The (001) surface of MgZnO2 (space group I41/amd) (6.4 Å film) was studied in DFT-PBEsol, where its ionization potential equals 4.52 eV.
Within DFT-PBEsol, orthorhombic Si₂CGe (100) (space group Fmm2, no. 42) (12.2 Å slab) is found to have an ionization potential of 4.81 eV.
Within HLE17, an atomically thin sheet of monoclinic BiSb₃Se₄Te₂ (space group Cm, no. 8) (3L) (remark: doubtful) is found to have an ionization potential of 6.76 eV.
tetragonal rubidium hexaiodopalladate (101) (space group I4/m, no. 87) (12.7 Å slab) was studied in mTASK, where its ionization potential equals 5.80 eV.